{"formula": "pseudomorphic Co film on Ir(110)", "case": "3 ML", "xc": "r2SCAN+rVV10", "remark": "two layers have merged into one denser, buckled layer", "work function (WF) [eV]": 4.79, "shortest bond from the contact layer to a substrate Ir atom [angstrom]": 2.51, "net Bader charge per atom of the first layer [e]": 0.27, "surface-layer spin moment per atom, magnitude, from Hirshfeld analysis [μB]": 2.05, "ε_d − E_F (top layer) [eV]": -1.98}
{"formula": "SiH3/C54-TiSi2(131) adlayer (Si/Ti-terminated substrate, axes a < b < c)", "case": "periodic surface cell of 1.11 square nanometres", "xc": "rev-vdW-DF2", "electron work function at a surface coverage of 6.3 nm⁻² [eV]": 4.53, "q_Bader per adsorbate (average, 6.3 nm⁻²) [e]": -0.22, "electron work function at a surface coverage of 8.1 nm⁻² [eV]": 4.54, "q_Bader per adsorbate (average, 8.1 nm⁻²) [e]": -0.17}